Simulation summary

Calculations on the (10-11) facet of ReB2-type ruthenium diboride [P6_3/mmc] with r²SCAN+rVV10 yield a surface energy of 2.8 J/m2.
With DFT (r2SCAN), we obtain for the (103) surface of Fe2IrAg4Au5 [P4/mmm] a surface energy of 1.4 J/m2.